{"formula": "SiO2 film on the Si(110) substrate", "case": "Si atom (bonded to 1 O at 1.68 Å and 3 Si at 2.30 to 2.33 Å; 3.9 Å from the defect's centre; 1.1 Å into the Si from the interface) at a Si vacancy (charge -1; spin moment 1 μB; 1.0 Å into the Si from the interface) in a stack", "xc": "PBEsol ΔSCF on HSE06 geometries", "remark": "atoms' shifts narrowly missed their lab check; one small model of the interface; the mean of any spin-split line; the frozen core made Si's shifts 12% too large in test molecules", "core-level Si 2p binding-energy shift (relative to the same atom without the defect) [eV]": -0.45}
{"formula": "diamond cubic Si", "case": "C–Ni defect pair (C_Si–Ni_i), charge 0, atom: Si with 1 C at 2.00 Å, 1 Ni at 2.26 Å and 3 Si at 2.39 to 2.49 Å, 2.0 Å from the defect", "xc": "PBEsol ΔSCF on r2SCAN geometries", "remark": "such values missed their lab check; one k-point can split like atoms by about 0.3 eV; the frozen core may make Si's shifts 10 to 20% too large", "core-level Si 2p binding-energy shift (relative to the perfect crystal) [eV]": 0.57}
{"formula": "nitrided SiO2 on the polar faces of 4H-SiC", "case": "Si atom (bonded to 4 O at 1.58 to 1.80 Å; 3.0 Å from the defect's centre; 3.8 Å into the amorphous SiO2 from the interface at the Si face (0001) of 4H-SiC) at an O vacancy (charge +2; 5.4 Å into the amorphous SiO2 from the interface at the Si face (0001) of 4H-SiC) in a stack", "xc": "HSE06 ΔSCF", "remark": "atoms' shifts narrowly missed their lab check; one small model of the interface; atoms move off their sites; the frozen core made Si's shifts 12% too large in test molecules; includes this model's interface dipole", "core-level Si 2p binding-energy shift (relative to the mean line inside the 4H-SiC without the defect) [eV]": 4.69}